First-principles data

[r2SCAN on HSE06 geometries] gallium(III) nitride (GaN), complex of an iron substitutional on gallium and a calcium substitutional on gallium, charge +1, spin 5/2, about Cs symmetry, nucleus: N with 3 Ga at 1.97 Å and 1 Ca at 2.31 Å, 5.3 Å from the atom with the most spin (remark: the ground state is unsure; in a test radical the isotropic part was over 25% off the all-electron value): ¹⁴N isotropic hyperfine coupling constant = 7.76 MHz, axial part b of the ¹⁴N hyperfine interaction (A∥ = a_iso + 2b) = 5.74 MHz
[HSE] boron nitride (BN) in F-43m, #216, complex of a boron vacancy defect and an oxygen substitutional on nitrogen, charge +1, spin 3/2, about C3v symmetry, nucleus: N with 4 B at 1.57 Å, 2.41 Å from the atom with the most spin, mean of 3 alike (remark: a state with opposed spins is lower; not HSE06's ground state): ¹⁴N isotropic hyperfine coupling constant = 2.82 MHz, axial part b of the ¹⁴N hyperfine interaction (A∥ = a_iso + 2b) = 1.24 MHz, ¹⁴N nuclear quadrupole coupling constant = 0.42 MHz, η_EFG = 0.09, net unpaired spin inside the atomic Voronoi polyhedron = 0.057 electrons, s-projected spin magnetization within the atom's PAW sphere = 0.004 electrons
[r2SCAN on HSE06 geometries] β-trisilicon tetranitride, cadmium substitutional on silicon, charge 0, spin 1, about Cs symmetry, nucleus: N with 2 Si at 1.64 to 1.66 Å and 1 Cd at 2.03 Å, 3.41 Å from the atom with the most spin, mean of 2 alike (remark: in a test radical the isotropic part was over 25% off the all-electron value): ¹⁴N isotropic hyperfine coupling constant = 2.27 MHz, axial part b of the ¹⁴N hyperfine interaction (A∥ = a_iso + 2b) = 1.73 MHz
[DD-PBE0 on HSE06 geometries] aluminium nitride (AlN), complex of a germanium substitutional on aluminum and a beryllium substitutional on aluminum, charge +1, spin 1/2, about C1 symmetry, nucleus: N with 3 Al at 1.88 to 1.89 Å, with the most spin: ¹⁴N isotropic hyperfine coupling constant = 21.7 MHz, axial part b of the ¹⁴N hyperfine interaction (A∥ = a_iso + 2b) = 35.3 MHz, ¹⁴N nuclear quadrupole coupling constant = 5.70 MHz, net unpaired spin inside the atomic Voronoi polyhedron = 0.762 electrons